Simulation summary

Q: What does PBEsol+DMFT give for a neutral vacant Ni site (Va_Ni) in platinum nickel antimonide (PtNiSb4) in P2/m (24-site supercell)?
A: The maximum long-time d-shell magnetic moment in the paramagnetic phase is 0.049 μB and the maximum instantaneous local moment of a d shell is 0.984 μB.

Task: estimate the PBEsol+DMFT result for a Pd dopant on an In site (Pd_In) in B1 indium mononitride (dopant: Pd, 25%).
Answer: maximum long-time d-shell magnetic moment in the paramagnetic phase 0.072 μB and maximum instantaneous local moment of a d shell 1.005 μB

Task: estimate the PBEsol+DMFT result for Sr2Ni3 in Cmce.
Answer: maximum long-time d-shell magnetic moment in the paramagnetic phase 0.135 μB, maximum instantaneous local moment of a d shell 0.943 μB and effective mass enhancement 1.516

Q: What does PBEsol+DMFT give for a thin (10-10)-oriented layer of barium titanium manganese selenide (Ba2TiMnSe6) (thickness ~12 Å, Te replacing the outermost Se atoms)?
A: The maximum long-time d-shell magnetic moment in the paramagnetic phase is 2.922 μB and the maximum instantaneous local moment of a d shell is 3.199 μB.

Task: estimate the PBEsol+DMFT result for the Mn-Fe-Ni compound MnFeNi2 in P4/mmm.
Answer: maximum long-time d-shell magnetic moment in the paramagnetic phase 3.252 μB and maximum instantaneous local moment of a d shell 3.486 μB

Q: What does PBEsol+DMFT give for a neutral C vacancy in CoCN2 in P63/mmc (32-atom cell)?
A: The maximum long-time d-shell magnetic moment in the paramagnetic phase is 0.303 μB and the maximum instantaneous local moment of a d shell is 1.440 μB.

Task: estimate the PBEsol+DMFT result for the Gd-Pd-In compound GdPd4In in F-43m.
Answer: maximum long-time d-shell magnetic moment in the paramagnetic phase 0.009 μB, maximum instantaneous local moment of a d shell 0.713 μB and effective mass enhancement 1.029

Q: What does PBEsol+DMFT give for barium ferroniobate in Fm-3m (remark: not the ground state)?
A: The maximum long-time d-shell magnetic moment in the paramagnetic phase is 4.702 μB and the maximum instantaneous local moment of a d shell is 4.730 μB.

Task: estimate the PBEsol+DMFT result for a Cl dopant on a Se site (Cl_Se) (next to 1 Cr, 3 Na and 2 Sc) in sodium scandium chromium selenide (Na2ScCrSe4) in P2/m (substitution level 1/16).
Answer: maximum long-time d-shell magnetic moment in the paramagnetic phase 4.096 μB and maximum instantaneous local moment of a d shell 4.188 μB

Task: estimate the PBEsol+DMFT result for a neutral vacant Sb site (Va_Sb) in scandium zirconium manganese antimonide (Sc3Zr3MnSb2) in P-62m (27-site supercell).
Answer: maximum long-time d-shell magnetic moment in the paramagnetic phase 1.043 μB and maximum instantaneous local moment of a d shell 2.298 μB

Task: estimate the PBEsol+DMFT result for a neutral Sb-on-Ni antisite in NiSbAs in Pmn21 (24-atom cell).
Answer: maximum long-time d-shell magnetic moment in the paramagnetic phase 0.062 μB and maximum instantaneous local moment of a d shell 0.995 μB

Q: What does PBEsol+DMFT give for F substituting for O (site 2 of 2) in Ba2CaRuO6 in I4/m (1 in 18) (remark: not the ground state)?
A: The maximum long-time d-shell magnetic moment in the paramagnetic phase is 1.990 μB and the maximum instantaneous local moment of a d shell is 2.409 μB.